Simulation summary

Calculations on an O vacancy with added 2 H near the interface of amorphous HfO2 on amorphous SiO2 (2.7 Å into the amorphous HfO2 from interface 1) with r2SCAN meta-GGA (remark: one site in one model; the glass itself may hold the carrier; the same calculation in HSE06 missed its lab check) yield a transition level above valence band of amorphous HfO2 (0/-2) of 4.07 eV.
Calculations on near-interface oxygen vacancy in a-HfO₂/a-Al₂O₃ (0.9 Å from interface 1 on the amorphous Al₂O₃ side) with HISS (remark: one site in one model; a lower structure may be missing; the same calculation in HSE06 missed its lab check) yield a transition level above valence band of amorphous HfO2 (+2/0) of 4.32 eV.
Calculations on an In-site vacancy near the interface of HfO₂ atop In-terminated InAs(001) (in the InAs slab, 1.0 Å away from its lower cation-terminated (001) boundary with HfO₂ (interface no. 2), bonded neighbours 2 As and 2 O) with HSE06 hybrid DFT (remark: one site in one model; one charge is only metastable; the defect moves or rebonds away from this site; includes a wider rearrangement of the stack; this method missed its lab check) yield a transition level above valence band of amorphous HfO2 (-1/-3) of 3.32 eV and a transition level below conduction band of amorphous HfO2 (-1/-3) of 2.23 eV.
Calculations on near-interface oxygen vacancy in a-HfO₂/a-In₂O₃ (at a depth of 1.0 Å in amorphous HfO₂ from interface 1, with 3 Hf and 1 In nearest neighbors) with HSE06 hybrid DFT (remark: one site in one model; one charge is only metastable; not converged with the cell's size; a lower structure may be missing; this method missed its lab check) yield a transition level above valence band of amorphous HfO2 (+2/0) of 3.29 eV and a transition level below conduction band of amorphous HfO2 (+2/0) of 2.26 eV.